PBEsol run on Fe-Pt-Al compound Fe2PtAl3 (P4/mmm, #123), neutral Al vacancy (V_Al) (14-fold site), 24-site supercell (remark: doubtful) finished: net spin moment of the cell = 5.873 μB
LAK run on CaMnF6 (calcium manganese fluoride) (Fm-3m, #225), Sb at the Ca position (Sb_Ca), 1 in every 4 substituted finished: net spin moment of the cell = 15 μB, largest spin moment on one atom = 3.714 μB
r²SCAN run on MgV3O4F4 (Pm, #6), neutral O vacancy (Vac_O) (site 3 of 4), 24-site supercell finished: net spin moment of the cell = 12 μB, largest spin moment on one atom = 2.090 μB
PBEsol run on InGaAl4As6 (indium gallium aluminum arsenide) (P3m1, #156), neutral As vacancy (V_As) (site 3 of 6), 48-site supercell (remark: doubtful: the moment doesn't fit the electron count, so bands are partly filled on this k-mesh) finished: net spin moment of the cell = 0.556 μB, largest spin moment on one atom = 0.049 μB
optB88-vdW run on rock-salt ZnO, Na at the Zn position (Na_Zn), 1 in every 27 substituted (remark: doubtful: the moment doesn't fit the electron count, so bands are partly filled on this k-mesh) finished: net spin moment of the cell = 0.892 μB, largest spin moment on one atom = 0.032 μB
HSE12 run on MnCu3Te4 (manganese copper telluride) (P-43m, #215), neutral Cu vacancy (V_Cu), 32-site supercell finished: net spin moment of the cell = 9.836 μB, largest spin moment on one atom = 4.108 μB
r²SCAN run on NaMgIrH6 (sodium magnesium iridium hydride) (F-43m, #216), neutral Na antisite on the Mg site (Na_Mg), 36-site supercell finished: net spin moment of the cell = 1 μB, largest spin moment on one atom = 0.132 μB
PBEsol run on orthorhombic perovskite YbCrO3, neutral native O interstitial (O_i), 40-site supercell (remark: 4f levels left out; 4f moments left out) finished: net spin moment of the cell = 24 μB, largest spin moment on one atom = 2.745 μB
r²SCAN+rVV10 run on RbFeS2O8 (P-3, #147), neutral O vacancy (V_O) (2-fold site), 36-site supercell (remark: not the ground state) finished: net spin moment of the cell = 15 μB, largest spin moment on one atom = 4.076 μB
PBEsol run on Fr2SiCl6 (Fm-3m, #225), Se at the Cl position (Se_Cl), 1 in every 24 substituted finished: net spin moment of the cell = 1 μB, largest spin moment on one atom = 0.481 μB
r²SCAN+rVV10 run on MgIn2GeN4 (I-42m, #121), Cu at the Mg position (Cu_Mg), 1 in every 5 substituted finished: net spin moment of the cell = 1 μB, largest spin moment on one atom = 0.531 μB
EV93 run on BaCo3NiO8 (barium cobalt nickel oxide) (R-3m, #166), Ir at the Ni position (Ir_Ni), 1 in every 4 substituted finished: net spin moment of the cell = 5.005 μB, largest spin moment on one atom = 0.714 μB
HSE06 run on Ga3NAs2 (Pmm2, #25), neutral N vacancy (V_N), 24-site supercell (remark: doubtful) finished: net spin moment of the cell = 0.000 μB, largest spin moment on one atom = 0.000 μB
PBEsol+SOC run on Co4B6O13 (I-43m, #217), Bi at the Co position (Bi_Co), 1 in every 8 substituted (remark: not the ground state) finished: net spin moment of the cell = 20 μB, largest spin moment on one atom = 2.550 μB, largest orbital moment on one atom, in size = 0.225 μB
r²SCAN+D3(BJ) run on CdZn6Se3Te4 (Cm, #8), Bi at the Te position (Bi_Te) (site 2 of 4), 1 in every 12 substituted (remark: doubtful: the moment doesn't fit the electron count, so bands are partly filled on this k-mesh) finished: net spin moment of the cell = 0.556 μB, largest spin moment on one atom = 0.118 μB
r²SCAN+D3(BJ)-ATM run on defect chalcopyrite HgAl2S4, Zn at the Al position (Zn_Al) (site 2 of 2), 1 in every 16 substituted finished: net spin moment of the cell = 1 μB, largest spin moment on one atom = 0.100 μB
TASK run on Cr2Ag2SbS6 (C2/m, #12), Mn at the Cr position (Mn_Cr), 1 in every 6 substituted (remark: doubtful: the moment doesn't fit the electron count, so bands are partly filled on this k-mesh) finished: net spin moment of the cell = 16.41 μB, largest spin moment on one atom = 4.045 μB
r²SCAN run on wolframite InNbO4, La at the Nb position (La_Nb), 1 in every 4 substituted finished: net spin moment of the cell = 2 μB, largest spin moment on one atom = 0.405 μB
r²SCAN+rVV10 run on K6MnTe4 (potassium manganese telluride) (P63mc, #186), neutral Te vacancy (V_Te) (7-fold site), 44-site supercell finished: net spin moment of the cell = 20 μB, largest spin moment on one atom = 4.731 μB
LDA run on Ca3C3Cl2 (Cmcm, #63), B at the C position (B_C) (4-fold site), dopant: B, 8.33% (remark: doubtful) finished: net spin moment of the cell = 0.000 μB, largest spin moment on one atom = 0.000 μB
PBEsol+SOC run on 2H-ScCuO2 (P63/mmc), Re substituting for Sc, 12.5% Re (remark: doubtful: the moment doesn't fit the electron count, so bands are partly filled on this k-mesh) finished: net spin moment of the cell = 1.778 μB, largest spin moment on one atom = 1.390 μB, largest orbital moment on one atom, in size = 0.164 μB
optB88-vdW run on Ru-Sn compound Ru3Sn7 (Im-3m, #229), Fe at the Sn position (Fe_Sn) (7-fold site), 1 in every 28 substituted (remark: doubtful: the moment doesn't fit the electron count, so bands are partly filled on this k-mesh) finished: net spin moment of the cell = 3.603 μB, largest spin moment on one atom = 2.877 μB
PBEsol+U run on CdCN2 (R-3m, #166), vanadium at the Cd position, dopant: V, 25% finished: net spin moment of the cell = 3 μB, largest spin moment on one atom = 2.325 μB
PBEsol run on Li2BaMnV2O8 (P-3, #147), neutral native Li interstitial (Li_i), 42-site supercell finished: net spin moment of the cell = 14 μB, largest spin moment on one atom = 3.952 μB